1. Ru3Ir5P4 (P-43m): DFT (r2SCAN) smallest principal plasma frequency 6.98 eV, ħω_p (largest principal component) 6.98 eV, root-mean-square Fermi speed ⟨v_F²⟩^(1/2) 6.10 10⁵ m/s, ρλ product 7.1 10⁻¹⁶ Ω m², product of bulk resistivity and mean free path along the most favourable axis 7.1 10⁻¹⁶ Ω m², ρλ along the worst axis 7.1 10⁻¹⁶ Ω m²